Crystal & Space group & Case & Method & Remark & Density of states within about 0.2 eV of the Fermi level [states/eV per atom] \\
\hline
PtNiAl2 & Pmmm & (110) surface, 6.4 Å film & DFT (r2SCAN) & doubtful & 0.484 \\